First-principles data

Formula & Symmetry & System & Method & Result \\
\hline
ZrHf$_2$S$_4$Se$_2$ & P3m1, No. 156 & ε$_{biax}$ = +1% in the (0001) plane & PET-MAD-S 1.6+D3(BJ) (machine-learned potential) & strain energy E$_s$ 2.219 meV per atom; average in-plane stress (tensile positive) 1.481 GPa \\
cubic K$_2$SiF$_6$ & - & +1.6% uniaxial strain parallel to [001] & GGA-PBE & strain energy E$_s$ 0.104 meV per atom; uniaxial stress (tension positive) 0.374 GPa \\